compound, system, functional, remark, Arrhenius activation energy of desorption of the gaseous product (250 °C) [eV], log10 of the rate constant of desorption of the gaseous product in s⁻¹ (250 °C)
OH-terminated amorphous SiO2 (4.1 OH nm⁻²), "reaction O-H* + Hf(NMe2)4 → O-Hf(NMe2)3* + HNMe2 (Hf(NMe2)4 = tetrakis(dimethylamido)hafnium) at a full inhibitor layer of butyltrihydroxysilane (bound by Si(nBu)(OH)3 + H* → SiC4H11O2* + H2O; 2.8 per nm²), less one molecule per cell,, 1.45 nm² cell, gas at 10 Pa", transition-state theory on HSE06-D3(BJ)//r²SCAN+rVV10, not checked against measurements; one patch of a glass that a learned potential made; the slab has a lower form; with estimated vibrations, 0.51, 11.9